A slab cut parallel to the (001) plane of CoIr (thickness ≈ 9 Å, indexed as {311} in the underlying cubic cell, Al substituted for the outermost Ir) was studied in GGA-PBEsol, where its mean distance to the nearest neighbour equals 2.438 Å, its height between the outermost atoms equals 6.999 Å and its distance from a replaced site to the nearest atom of the rest of the film equals 2.417 Å.
A 2D slab of rhombohedral SbVC₂ [R3m, #160] (thickness of 4 layers) was studied in PBE+D3(BJ), where its mean distance to the nearest neighbour equals 1.999 Å, its height between the outermost atoms equals 24.13 Å and its mean spacing of the layers equals 6.902 Å.